With r2SCAN+rVV10, we obtain for Cl at the S position (Cl(S)) in 3R-molybdenum disulfide (on the 3a site with 3 Mo neighbours at a mean 2.40 Å) (remark: this charge state isn't settled) a Bader charge of the Cl atom (defect charge -1) of -0.58 e.
Calculations on Cl at the Se position (Cl(Se)) in orthorhombic germanium selenide with r2SCAN+rVV10 yield a Bader charge of the Cl atom (defect charge +1) of -0.61 e and a Bader charge of the Cl atom (defect charge -1) of -0.66 e.